DFT results

| Formula | Case | Theory | Remark | log10(net TOF / s⁻¹) at 150 °C, without competing reactions | log10(net TOF / s⁻¹) at 250 °C, without competing reactions | log10(net TOF / s⁻¹) at 350 °C, without competing reactions |
|---|---|---|---|---|---|---|
| methylated amorphous SiO2 with 2.8 × 10¹⁴ Si-CH3/cm² and 1.4 × 10¹⁴ OH/cm² (SiOCH model) | reaction [C4H9O3P]H* + RuCp2 → [C4H9O3P]Ru(C5H5)* + CpH (RuCp2 = bis(cyclopentadienyl)ruthenium) at a full inhibitor layer of butylphosphonic acid (bound by BuPO3H2 + OH* → PC4H10O3* + H2O; 0.7 per nm²), 1.45 nm² periodic slab, gas held at 10 Pa | transition-state theory on rev-vdW-DF2//r²SCAN+rVV10 | not checked against measurements; one patch of a glass that a learned potential made; the slab may have a lower form; with estimated vibrations | -16.5 | -13.4 | -11.3 |